Relaxed structures from a DFT study of a P vacancy near the interface of HfO2 on In-terminated InP(001)

They can include metastable forms and reference structures, such as a clean host or a free molecule. Learned potentials proposed many of the starting structures, and made any amorphous part.

A periodic cell (H2Hf40In48O91P39, net moment 1 μB), relaxed in HSE06:
220
Lattice="11.8136 0 0 0 11.8136 0 -0.8021 0.7051 27.9106" pbc="T T T"
In 9.087 5.658 0.222
O 1.461 1.438 0.259
In 11.731 8.858 0.309
In 5.266 9.303 0.254
H 9.744 10.481 0.476
In 11.594 3.152 0.582
In 8.824 0.179 0.668
In 2.786 0.075 1.235
P 7.2 4.486 1.575
P 1.377 4.806 1.637
P 4.048 7.548 1.639
P 10.111 7.475 1.7
P 6.981 10.527 1.741
P 4.379 1.883 1.882
P 10.134 1.755 2.111
P 1.115 10.29 2.118
In 5.667 6.055 3.009
In 8.529 8.996 3.099
In 2.695 3.318 3.225
In 11.619 6.027 3.244
In 5.674 0.182 3.331
In 8.549 3.21 3.39
In 2.701 8.797 3.444
In 11.543 0.17 3.477
P 7.086 7.511 4.608
P 1.289 1.738 4.742
P 4.228 4.702 4.694
P 9.998 10.404 4.718
P 4.141 10.489 4.742
P 7.136 1.641 4.803
P 10.126 4.631 4.822
P 1.226 7.341 4.939
In 2.695 0.199 6.198
In 5.609 3.146 6.159
In 8.53 6.074 6.167
In 5.64 8.986 6.151
In 11.559 9.008 6.186
In 8.599 11.925 6.215
In -0.17 3.154 6.363
In 2.732 5.843 6.471
P 4.08 1.764 7.643
P 9.989 7.594 7.631
P 10.05 1.603 7.677
P 7.046 4.636 7.678
P 4.157 7.588 7.7
P 7.072 10.488 7.655
P 1.153 10.558 7.655
In 2.432 3.536 8.644
In 5.574 0.227 9.034
In 8.529 3.099 9.062
In 2.634 9.078 9.099
In 5.584 6.114 9.205
In 8.552 9.068 9.176
In 11.526 12.014 9.211
In 11.26 6.308 9.347
P 1.22 1.89 10.422
P 3.935 4.662 10.531
P 4.118 10.59 10.523
P 7.063 1.622 10.553
P 9.995 4.556 10.586
P 1.15 7.615 10.637
P 7.113 7.563 10.648
P 10.095 10.444 10.684
In 2.647 0.351 11.881
In 5.461 3.115 11.86
In 5.583 9.11 11.982
In 8.54 11.928 12.028
In -0.204 3.232 12.07
In 8.546 6.021 12.121
In 2.532 6.107 12.17
In -0.34 8.952 12.315
P 9.999 1.71 13.39
P 6.928 4.517 13.385
P 1.31 10.639 13.419
P 4.136 1.678 13.525
P 4.09 7.73 13.479
P 7.044 10.495 13.542
P 0.952 4.783 13.731
P 9.983 7.335 13.732
In 2.828 3.454 14.715
In 11.331 11.879 14.679
In 8.282 2.912 14.798
In 5.587 6.152 14.754
In 8.391 8.891 14.989
In 2.96 9.447 14.988
In 5.756 12.13 14.989
O 10.186 10.179 15.152
O 3.973 5.093 15.585
In 10.978 6.005 15.785
O 7.178 1.518 15.892
O 9.436 4.316 15.869
O 7.045 7.164 15.874
O 4.461 10.668 15.963
H 2.12 8.936 16.397
O -0.433 7.927 16.739
O -0.234 11.838 16.737
O 2.502 3.081 16.767
Hf 10.703 9.863 17.037
O 0.917 5.639 17.124
O 8.591 9.049 17.133
Hf 3.083 5.104 17.408
O 5.038 1.158 17.615
O 6.966 3.616 17.714
Hf 8.895 4.078 17.779
O 2.968 7.11 17.838
O 6.792 11.242 17.781
O 9.077 2.038 17.898
O 10.233 5.735 17.906
Hf 7.158 7.405 17.859
Hf 4.812 10.862 17.909
O -0.069 2.815 17.96
Hf 7.068 1.521 18.142
Hf 3.368 2.022 18.227
Hf 0.95 7.541 18.226
O 5.781 8.812 18.23
O 4.361 3.871 18.342
O 0.606 9.542 18.296
O 9.74 11.112 18.314
Hf 10.89 1.079 18.375
O 5.457 6.329 18.427
O 2.914 11.785 18.398
Hf 0.039 4.544 18.802
O 7.822 5.598 18.926
Hf 8.081 10.186 19.025
O 2.01 4.851 19.198
Hf 4.219 7.688 19.41
O 8.477 7.975 19.378
Hf 5.951 4.556 19.464
O 3.97 9.786 19.516
O 9.898 4.147 19.607
O 0.415 11.878 19.594
Hf 1.851 10.441 19.662
O 6.279 2.581 19.853
O -0.243 6.84 19.863
O 2.119 8.184 19.939
O 7.701 12.271 19.885
Hf 9.486 6.316 19.998
O 3.058 2.456 20.144
O 10.386 1.493 20.518
O 4.119 5.536 20.561
O 6.78 9.809 20.629
O 9.468 10.13 20.606
O 5.003 12.109 20.703
O 0.29 4.049 20.789
Hf 2.296 4.3 21.153
Hf 10.932 11.458 21.237
O 0.533 9.885 21.327
Hf 6.761 1.401 21.413
O 4.817 7.972 21.361
Hf 4.954 10.211 21.427
Hf 10.232 3.292 21.492
O 6.476 5.002 21.506
O 2.823 11.092 21.473
O 9.296 5.22 21.734
Hf 0.988 7.786 21.729
Hf 3.399 1.261 21.764
O 8.238 2.747 22.063
Hf 8.194 9.896 22.133
O 2.001 2.685 22.32
O 1.832 5.969 22.361
Hf 4.979 6.115 22.359
O 5.017 2.117 22.537
O 8.18 7.983 22.526
O 6.721 11.406 22.616
O 0.426 12.247 22.58
O 9.675 11.199 22.845
O -0.445 7.726 22.968
O 2.296 8.752 22.971
O 3.914 4.521 23.206
Hf 7.854 4.622 23.176
Hf 1.622 10.671 23.242
O -0.628 3.362 23.292
O 4.616 10.177 23.409
O 2.719 0.73 23.727
Hf 0.763 2.019 23.854
O 6.495 6.056 23.877
O 4.016 6.809 24.151
O 9.052 5.966 24.326
O 8.035 9.857 24.27
O -0.062 10.04 24.303
Hf 4.677 3.003 24.44
O 6.597 3.249 24.351
Hf 2.179 5.681 24.439
Hf 8.026 7.768 24.512
O 8.969 3.462 24.63
Hf 6.235 10.873 24.617
O 1.934 3.635 24.71
O 10.826 0.945 24.776
O 5.983 8.49 24.78
Hf 3.723 8.809 24.801
Hf 9.877 10.813 24.825
O 5.206 0.892 24.93
O 0.142 5.936 24.851
Hf -0.115 8.073 24.945
O 2.444 10.382 25.106
Hf 10.382 4.728 25.238
O 1.948 7.621 25.29
O 7.945 12.014 25.301
O 9.788 8.599 25.392
Hf 7.853 2.13 25.646
Hf 5.478 6.546 25.73
O 1.373 1.308 25.819
Hf 3.385 12.101 25.757
O 5.051 4.601 26.036
O 4.808 10.442 26.098
O 3.688 2.403 26.334
O -0.231 3.4 26.291
O 7.311 6.933 26.421
Hf -0.595 1.184 26.678
Hf 1.827 3.283 26.693
O 2.29 5.245 26.662
O 4.163 7.782 26.652
O 10.706 11.06 26.772
O 9.389 1.939 27.001
O 0.22 8.229 27.102
O 9.696 5.143 27.155
O 6.751 2.232 27.323
In 2.002 7.162 27.532
O 3.111 11.603 27.721
In 5.168 3.464 27.861

A periodic cell (H2Hf40In48O91P39, net moment 1 μB), relaxed in HSE06:
220
Lattice="11.8136 0 0 0 11.8136 0 -0.8021 0.7051 27.9106" pbc="T T T"
O 1.352 1.588 0.234
In 9.148 5.599 0.203
H 9.545 10.476 0.189
In 11.739 8.829 0.281
In 5.277 9.3 0.276
In 8.752 0.161 0.626
In 11.566 3.121 0.779
In 2.734 0.114 1.185
P 7.203 4.473 1.553
P 4.035 7.538 1.64
P 1.352 4.823 1.7
P 10.1 7.471 1.682
P 6.953 10.528 1.792
P 4.327 1.895 1.878
P 1.084 10.313 2.082
P 10.05 1.672 2.15
In 5.657 6.04 3.002
In 8.507 8.977 3.111
In 5.615 0.19 3.343
In 2.669 3.32 3.265
In 11.589 6.049 3.278
In 8.499 3.192 3.401
In 2.673 8.812 3.422
In 11.517 0.14 3.511
P 7.063 7.495 4.614
P 4.22 4.703 4.709
P 9.974 10.376 4.741
P 7.089 1.633 4.819
P 1.254 1.728 4.759
P 10.087 4.622 4.817
P 4.102 10.484 4.753
P 1.213 7.363 4.948
In 2.664 0.193 6.216
In 5.584 3.146 6.185
In 8.505 6.061 6.178
In 5.616 8.981 6.151
In 11.541 9.002 6.216
In 8.569 11.916 6.219
In 11.604 3.155 6.37
In 2.713 5.848 6.479
P 9.97 7.579 7.642
P 10.021 1.595 7.681
P 4.053 1.758 7.658
P 7.026 4.633 7.699
P 4.141 7.588 7.71
P 7.05 10.477 7.659
P 1.132 10.555 7.679
In 2.421 3.541 8.662
In 5.558 12.036 9.04
In 8.513 3.094 9.076
In 2.621 9.077 9.115
In 5.567 6.117 9.22
In 8.535 9.063 9.182
In 11.504 12.019 9.224
In 11.254 6.298 9.353
P 1.204 1.895 10.429
P 3.921 4.662 10.546
P 4.106 10.59 10.533
P 7.045 1.617 10.561
P 9.984 4.552 10.594
P 1.137 7.613 10.647
P 7.1 7.563 10.659
P 10.078 10.442 10.689
In 2.638 0.356 11.888
In 5.45 3.115 11.873
In 5.573 9.114 11.994
In 8.525 11.925 12.035
In -0.217 3.233 12.082
In 8.54 6.022 12.128
In 2.521 6.111 12.184
In -0.351 8.957 12.323
P 9.99 1.705 13.39
P 6.921 4.519 13.387
P 1.305 10.641 13.422
P 4.125 1.678 13.536
P 4.081 7.733 13.488
P 7.033 10.499 13.552
P 0.944 4.78 13.742
P 9.98 7.338 13.733
In 2.823 3.456 14.732
In 11.328 11.883 14.683
In 8.277 2.912 14.796
In 5.587 6.159 14.757
In 8.391 8.897 14.989
In 2.955 9.452 14.998
In 5.746 12.133 15.005
O 10.187 10.181 15.152
O 3.975 5.094 15.583
In 10.997 6.011 15.78
O 7.178 1.519 15.89
O 9.442 4.314 15.851
O 7.047 7.181 15.864
O 4.458 10.667 15.977
H 2.108 8.944 16.402
O -0.415 7.936 16.732
O -0.224 11.835 16.738
O 2.513 3.089 16.781
Hf 10.71 9.865 17.038
O 0.944 5.649 17.12
O 8.599 9.048 17.132
Hf 3.11 5.12 17.418
O 5.044 1.161 17.614
O 6.982 3.621 17.706
Hf 8.913 4.079 17.763
O 2.981 7.126 17.84
O 6.798 11.246 17.782
O 9.086 2.039 17.894
O 10.254 5.734 17.878
Hf 7.173 7.416 17.851
Hf 4.819 10.866 17.923
O -0.066 2.813 17.952
Hf 7.077 1.526 18.143
Hf 3.38 2.03 18.239
Hf 0.963 7.55 18.224
O 5.801 8.819 18.247
O 4.38 3.872 18.343
O 0.61 9.549 18.306
O 9.743 11.115 18.309
Hf 10.898 1.077 18.38
O 5.465 6.331 18.39
O 2.922 11.793 18.414
Hf 0.06 4.546 18.786
O 7.841 5.61 18.902
Hf 8.087 10.193 19.034
O 2.031 4.849 19.195
Hf 5.975 4.567 19.443
Hf 4.234 7.681 19.417
O 8.49 7.984 19.38
O 3.976 9.788 19.525
O 9.914 4.16 19.588
O 0.425 11.883 19.606
Hf 1.859 10.445 19.672
O 6.282 2.59 19.846
O -0.233 6.842 19.849
O 2.127 8.188 19.944
O 7.7 12.28 19.885
Hf 9.502 6.321 19.987
O 3.072 2.47 20.158
O 10.389 1.49 20.511
O 4.136 5.6 20.525
O 6.79 9.821 20.639
O 9.473 10.155 20.613
O 5 12.116 20.707
O 0.305 4.054 20.77
Hf 2.308 4.299 21.155
O 0.542 9.895 21.343
Hf 10.95 11.472 21.261
Hf 6.755 1.409 21.41
O 4.836 7.996 21.368
Hf 4.962 10.217 21.434
Hf 10.237 3.295 21.465
O 6.494 5.011 21.48
O 2.828 11.092 21.494
O 9.301 5.228 21.716
Hf 1.007 7.797 21.732
Hf 3.385 1.264 21.779
O 8.238 2.753 22.048
Hf 8.203 9.905 22.144
O 1.984 2.688 22.325
Hf 5.011 6.128 22.337
O 1.833 5.972 22.364
O 5.009 2.113 22.546
O 8.199 7.989 22.531
O 6.735 11.421 22.624
O 0.434 12.264 22.615
O 9.691 11.182 22.86
O -0.44 7.719 22.96
O 2.307 8.759 22.978
O 3.936 4.535 23.115
O -0.612 3.364 23.232
Hf 7.87 4.619 23.166
Hf 1.625 10.685 23.267
O 4.649 10.167 23.424
O 2.726 0.741 23.754
Hf 0.758 2.064 23.91
O 6.522 6.057 23.864
O 4.035 6.799 24.14
O 9.09 5.949 24.325
O 8.036 9.852 24.29
O -0.047 10.017 24.325
Hf 4.633 3.008 24.431
O 6.577 3.269 24.356
Hf 2.222 5.666 24.415
Hf 8.048 7.751 24.507
O 8.979 3.454 24.594
Hf 6.249 10.9 24.628
O 2.178 3.587 24.694
O 10.843 0.896 24.763
O 0.178 5.896 24.828
O 6 8.455 24.804
Hf 3.746 8.8 24.798
Hf 9.89 10.792 24.835
O 5.208 0.901 24.941
Hf -0.103 8.04 24.93
O 2.47 10.366 25.117
Hf 10.421 4.682 25.226
O 1.967 7.6 25.278
O 7.958 12.043 25.281
O 9.804 8.577 25.398
Hf 7.85 2.154 25.628
Hf 5.503 6.541 25.724
Hf 3.393 12.086 25.785
O 1.434 1.227 25.906
O -0.077 3.228 25.878
O 4.996 4.607 26.004
O 4.835 10.434 26.12
O 3.72 2.382 26.407
O 7.353 6.864 26.417
Hf -0.607 1.199 26.65
Hf 1.855 3.264 26.676
O 2.233 5.227 26.687
O 4.17 7.756 26.652
O 10.692 11.067 26.791
O 9.421 2.024 26.974
O 0.234 8.204 27.092
O 9.812 5.048 27.176
O 6.752 2.243 27.319
In 2.03 7.163 27.507
In 5.149 3.462 27.842
O 3.118 11.588 27.758

A periodic cell (H4Hf80In96O182P79, charge +3), relaxed in HSE06:
441
Lattice="11.8136 11.8136 0 -11.8136 11.8136 0 -0.8021 0.7051 27.9106" pbc="T T T"
In -2.655 17.407 0.15
O 1.353 1.6 0.236
In -2.667 5.598 0.153
In -0.109 8.822 0.227
In -6.532 9.295 0.242
In 5.276 9.299 0.237
O 1.346 13.415 0.228
In -0.125 20.628 0.228
H -2.227 10.472 0.273
H 9.691 10.522 0.414
In -3.043 11.99 0.604
In 8.788 12.015 0.639
In -0.296 3.09 0.677
In -0.267 14.932 0.723
In -9.067 11.956 1.135
In 2.732 11.956 1.135
P -4.61 16.285 1.5
P 7.162 16.325 1.5
P 1.317 4.802 1.632
P -1.75 7.482 1.643
P 4.033 7.552 1.621
P -1.749 19.285 1.643
P 4.032 19.373 1.619
P 6.949 10.546 1.746
P 1.337 16.632 1.661
P -4.867 10.544 1.767
P -7.478 13.714 1.881
P 4.324 13.717 1.872
P 1.055 10.356 1.996
P 1.084 22.156 1.977
P -1.771 13.507 2.143
P 10.046 13.542 2.194
In 5.718 6.073 2.906
In 5.638 17.875 2.978
In -3.326 8.996 3.084
In 8.492 8.995 3.06
In 2.633 3.325 3.174
In -0.243 6.044 3.155
In 2.644 15.137 3.224
In -0.242 17.871 3.2
In 2.671 8.93 3.301
In -6.195 12.005 3.33
In 5.61 12.006 3.307
In 8.376 15.026 3.323
In 2.673 20.711 3.328
In 11.51 11.891 3.413
In -3.354 15.014 3.353
In -0.303 11.952 3.463
P 4.276 4.654 4.608
P -4.764 7.512 4.602
P 7.062 7.507 4.594
P 1.285 1.677 4.71
P -1.837 4.704 4.715
P -1.857 10.399 4.719
P 9.945 10.399 4.715
P -7.715 10.503 4.747
P 4.1 10.499 4.75
P 1.255 13.516 4.719
P -1.781 16.466 4.729
P 4.201 16.524 4.673
P 1.117 7.496 4.797
P -4.738 13.46 4.818
P 7.046 13.467 4.822
P 1.151 19.321 4.784
In -0.663 2.791 5.808
In 3.066 6.408 5.873
In -6.212 8.983 6.147
In 5.668 9.035 6.128
In -3.364 6.099 6.208
In -0.316 9.067 6.232
In -9.19 11.938 6.241
In -3.229 11.95 6.213
In 8.523 11.908 6.192
In 2.655 12.02 6.216
In -0.303 14.943 6.169
In -6.174 15.002 6.211
In 5.537 14.984 6.192
In -3.265 17.93 6.164
In 2.685 17.892 6.209
In -0.346 20.805 6.198
P -1.846 7.586 7.648
P -4.727 10.457 7.636
P -7.68 13.483 7.627
P 1.164 16.429 7.643
P 4.175 7.61 7.737
P 7.09 10.456 7.69
P 1.139 10.556 7.682
P -1.749 13.427 7.669
P 10.018 13.401 7.695
P 4.1 13.51 7.686
P -4.712 16.44 7.691
P 7.012 16.439 7.699
P -1.806 19.36 7.683
P 4.126 19.385 7.694
P 1.132 22.295 7.681
In 2.602 9.095 9.142
In -6.175 11.955 9.073
In 5.597 11.996 9.066
In -3.229 14.91 9.123
In 8.492 14.926 9.093
In 2.603 14.985 9.145
In -0.305 17.894 9.135
In -3.295 9.054 9.204
In -0.322 11.985 9.233
In -6.162 17.894 9.181
In 5.548 17.91 9.214
In -3.237 20.81 9.189
In 2.614 20.826 9.17
In -0.315 23.718 9.194
In -0.668 6.434 9.501
In -8.87 14.663 9.461
P -7.692 10.553 10.542
P 1.105 1.685 10.647
P -1.818 4.54 10.607
P 4.128 10.556 10.554
P -4.732 13.417 10.565
P 7.075 13.414 10.576
P 1.151 13.528 10.638
P -1.776 16.401 10.579
P 4.042 4.713 10.677
P -4.725 7.534 10.661
P 1.156 7.623 10.692
P -1.736 10.414 10.706
P 4.006 16.476 10.671
P -4.713 19.353 10.669
P 1.115 19.381 10.652
P -1.741 22.226 10.705
In -6.232 9.083 12.029
In 5.59 9.087 12.022
In -9.137 12 12.049
In 2.674 12.054 12.017
In -6.239 14.898 11.99
In 5.518 14.899 11.957
In -3.275 11.904 12.065
In 8.535 11.9 12.059
In -0.256 15.068 12.13
In -3.219 17.821 12.113
In -0.253 3.258 12.177
In -3.285 6.009 12.158
In 2.501 17.939 12.228
In 2.497 6.131 12.279
In -0.334 20.712 12.315
In -0.352 8.963 12.387
P -1.823 13.501 13.413
P 9.991 13.495 13.418
P -4.816 16.346 13.443
P 6.963 16.318 13.449
P -7.72 7.709 13.526
P 4.102 7.714 13.528
P -10.52 10.53 13.518
P 1.314 10.569 13.522
P -4.774 10.482 13.567
P 7.037 10.486 13.569
P -7.655 13.46 13.562
P 4.153 13.464 13.576
P -1.826 7.32 13.746
P -1.825 19.144 13.743
P 0.957 4.769 13.792
P 0.946 16.588 13.773
In -0.476 11.884 14.707
In 2.826 15.25 14.746
In -0.472 23.682 14.705
In -3.497 14.71 14.846
In -8.967 15.237 14.754
In -6.206 17.946 14.799
In 5.601 17.951 14.799
In 8.311 14.712 14.852
In -3.414 8.887 15.008
In -3.411 20.7 15.002
In -8.831 9.389 15.08
In 2.976 9.4 15.079
In -6.042 12.104 15.057
In 5.763 12.114 15.056
O -1.619 10.175 15.151
O -1.632 21.998 15.163
O 3.974 5.077 15.584
O 3.974 16.893 15.588
In -0.837 6.021 15.826
In -0.813 17.826 15.801
O -2.342 4.318 15.88
O -4.746 7.175 15.876
O -4.618 13.324 15.907
O 7.205 13.315 15.91
O -2.343 16.133 15.874
O -4.752 18.992 15.876
O -7.343 10.648 15.997
O 4.471 10.641 15.998
H 2.144 8.915 16.494
H 2.151 20.759 16.509
O -0.413 7.944 16.733
O -0.405 19.756 16.728
O -0.218 11.839 16.75
O -9.309 14.889 16.788
O 2.506 14.892 16.788
O -0.217 23.651 16.751
Hf -1.102 9.875 17.048
O 0.932 5.652 17.129
O -3.207 9.052 17.14
O 0.939 17.464 17.129
O -3.209 20.863 17.142
Hf -1.105 21.682 17.052
Hf 3.1 5.112 17.426
Hf 3.101 16.927 17.424
O -6.766 12.975 17.602
O 5.049 12.973 17.598
O -4.827 15.445 17.702
O 6.987 15.442 17.701
Hf -2.899 4.088 17.79
O 2.982 7.11 17.85
O 6.802 11.249 17.785
O -5.012 11.252 17.778
Hf -2.896 15.906 17.782
O 2.983 18.927 17.85
O -1.571 5.755 17.911
Hf -4.638 7.417 17.868
Hf -6.989 10.866 17.945
Hf 4.825 10.864 17.945
O -2.728 13.865 17.898
O 9.087 13.863 17.904
O -1.563 17.568 17.903
Hf -4.635 19.233 17.867
O -0.078 2.831 17.957
O -0.078 14.643 17.952
Hf -4.733 13.346 18.147
Hf 7.082 13.342 18.15
Hf 0.965 7.557 18.23
Hf -8.427 13.839 18.244
Hf 3.388 13.841 18.241
Hf 0.965 19.369 18.229
O -6.01 8.823 18.252
O 5.803 8.821 18.257
O 0.598 9.553 18.316
O -2.074 11.131 18.306
O 9.742 11.128 18.314
O -7.434 15.686 18.339
O 4.381 15.686 18.341
O 0.594 21.365 18.322
Hf -0.913 1.088 18.388
O -6.344 6.333 18.388
O -8.888 11.794 18.419
O 2.927 11.794 18.417
Hf -0.916 12.905 18.387
O -6.344 18.146 18.385
Hf 0.055 4.554 18.806
Hf 0.057 16.368 18.8
O -3.975 5.612 18.929
O -3.973 17.429 18.92
Hf -3.725 10.2 19.03
Hf 8.091 10.2 19.035
O 2.029 4.84 19.198
O 2.03 16.658 19.2
Hf -7.579 7.679 19.419
Hf 4.236 7.678 19.418
O -3.325 7.991 19.389
Hf -5.839 16.385 19.439
Hf 5.971 16.384 19.445
O -3.323 19.806 19.391
O -7.839 9.788 19.532
O 3.973 9.788 19.532
O -1.901 4.166 19.609
O -11.386 11.895 19.611
O 0.426 11.894 19.606
O -1.9 15.98 19.603
Hf -9.957 10.45 19.674
Hf 1.857 10.454 19.672
O -5.533 14.406 19.841
O 6.282 14.406 19.842
O -0.227 6.852 19.865
O 2.127 8.196 19.939
O -4.11 12.283 19.884
O 7.705 12.284 19.888
O -0.226 18.666 19.864
O 2.128 20.009 19.942
Hf -2.315 6.335 20.01
Hf -2.311 18.148 20.003
O -8.737 14.291 20.159
O 3.076 14.29 20.157
O -1.423 1.503 20.518
O 4.135 5.613 20.515
O -1.426 13.316 20.512
O 4.139 17.424 20.518
O -5.025 9.828 20.632
O 6.787 9.833 20.638
O -2.336 10.156 20.606
O -2.336 21.97 20.613
O -6.816 12.119 20.692
O 5 12.12 20.696
O 0.303 4.06 20.788
O 0.302 15.872 20.783
Hf 2.311 4.302 21.158
Hf 2.308 16.116 21.157
O 0.539 9.904 21.343
Hf -0.868 11.481 21.255
O 0.54 21.717 21.346
Hf -0.868 23.294 21.258
O -6.975 8.003 21.372
O 4.84 8.002 21.37
Hf -6.852 10.222 21.43
Hf 4.958 10.222 21.427
Hf -5.059 13.225 21.405
Hf 6.756 13.227 21.409
Hf -1.577 3.304 21.478
O -8.99 11.101 21.493
O 2.824 11.104 21.489
Hf -1.579 15.117 21.472
O -5.327 16.824 21.478
O 6.486 16.821 21.485
O -2.516 5.228 21.732
Hf 0.997 7.805 21.717
O -2.516 17.044 21.726
Hf 0.996 19.616 21.72
Hf -8.431 13.08 21.771
Hf 3.385 13.083 21.771
O -3.581 14.569 22.044
O 8.235 14.57 22.049
Hf -3.611 9.906 22.129
Hf 8.2 9.913 22.136
O -9.837 14.502 22.322
O 1.978 14.503 22.322
Hf -6.807 17.951 22.327
Hf 5.006 17.951 22.331
O 1.829 5.985 22.353
O 1.831 17.797 22.355
O -3.61 7.988 22.515
O -6.807 13.93 22.538
O 5.008 13.933 22.542
O -3.613 19.809 22.52
O -5.086 11.421 22.616
O 6.735 11.435 22.626
O -11.386 12.274 22.619
O 0.427 12.275 22.612
O -2.137 11.201 22.847
O -0.453 7.725 22.946
O 9.677 11.206 22.852
O -0.454 19.539 22.948
O 2.307 8.769 22.966
O 2.302 20.58 22.974
O -7.896 16.353 23.098
O 3.924 16.355 23.106
Hf -3.961 4.617 23.161
Hf -3.959 16.435 23.157
O -0.612 3.404 23.267
Hf -10.194 10.689 23.26
Hf 1.617 10.692 23.256
O -0.615 15.212 23.257
O -7.182 10.191 23.418
O 4.639 10.192 23.416
O -9.09 12.57 23.754
O 2.722 12.567 23.752
Hf 0.761 2.066 23.906
O -5.3 6.065 23.86
Hf 0.758 13.882 23.904
O -5.3 17.88 23.857
O 4.03 6.806 24.128
O 4.029 18.62 24.132
O -2.737 5.948 24.318
O -3.778 9.853 24.274
O 8.032 9.86 24.282
O -0.057 10.024 24.311
O -2.735 17.765 24.319
O -0.057 21.838 24.314
Hf 2.22 5.676 24.389
Hf -7.191 14.823 24.412
Hf 4.625 14.825 24.418
O -5.251 15.09 24.352
O 6.569 15.083 24.367
Hf 2.219 17.489 24.397
Hf -3.772 7.754 24.489
Hf -3.77 19.57 24.492
O -2.845 3.441 24.587
Hf -5.565 10.898 24.615
Hf 6.248 10.91 24.62
O -2.851 15.26 24.581
O 2.16 3.6 24.69
O 2.166 15.41 24.688
O -0.985 0.919 24.761
O 0.184 5.907 24.807
O -5.824 8.472 24.782
O 5.989 8.468 24.785
Hf -8.077 8.812 24.774
Hf 3.741 8.814 24.765
Hf -1.932 10.8 24.816
O -0.98 12.725 24.752
O 0.181 17.718 24.809
Hf -1.932 22.61 24.818
Hf -0.113 8.046 24.908
O -6.604 12.727 24.938
O 5.206 12.727 24.941
Hf -0.112 19.857 24.911
O -9.352 10.376 25.113
O 2.462 10.373 25.108
Hf -1.379 4.674 25.154
Hf -1.384 16.486 25.163
O 1.962 7.612 25.255
O -3.862 12.04 25.287
O 7.953 12.043 25.317
O 1.96 19.423 25.265
O -2.014 8.58 25.396
O -2.015 20.397 25.395
Hf -3.978 13.969 25.613
Hf 7.845 13.975 25.633
Hf -6.324 6.554 25.709
Hf -6.321 18.367 25.705
Hf -8.417 12.093 25.768
Hf 3.388 12.093 25.767
O -0.095 3.246 25.914
O 1.427 13.049 25.901
O -10.388 13.051 25.902
O -0.09 15.051 25.891
O -6.831 16.434 25.986
O 4.987 16.434 25.995
O -6.98 10.444 26.105
O 4.83 10.443 26.102
O -4.478 6.89 26.401
O -8.104 14.207 26.407
O 3.711 14.205 26.406
O -4.476 18.697 26.4
Hf -0.6 1.189 26.641
O -7.651 7.778 26.644
O 4.161 7.779 26.644
Hf -0.612 13.015 26.636
Hf 1.845 3.29 26.666
O 2.235 5.244 26.693
Hf 1.844 15.098 26.664
O 2.234 17.055 26.684
O -1.139 11.073 26.769
O -1.147 22.882 26.768
O -2.405 13.83 26.977
O 9.428 13.843 27.014
O -2.026 5.05 27.13
O 0.233 8.203 27.08
O -2.01 16.857 27.137
O 0.225 20.016 27.079
O -5.063 14.066 27.316
O 6.766 14.082 27.337
In 2.054 7.199 27.452
In 2.035 18.999 27.473
O -8.681 11.596 27.746
O 3.116 11.588 27.745
In -6.678 15.277 27.801
In 5.129 15.273 27.81
